α-cristobalite SiO2(101) with 4.9 single Si-OH groups per nm², reaction O-Sn(NMe2)3* + H2O + H2O → O-Sn(NMe2)2(OH)* + HNMe2 + H2O (co-reactant's ligand exchange; following O-H* + Sn(NMe2)4 → O-Sn(NMe2)3* + HNMe2; the grafted Sn is bonded to one O of the surface), surface supercell of 1.63 nm² / ωB97M-V//r2SCAN+rVV10 with a CCSD(T) cluster correction (remark: not checked against measurements) / coadsorption energy of the two molecules prior to reaction (negative when bound): -1.14 eV / reaction energy ΔE, separated reactants → separated products: -0.13 eV / E_rxn with the gaseous product still adsorbed, relative to the separated reactants: -1.52 eV / energy change on desorption of both gaseous reaction products: 1.39 eV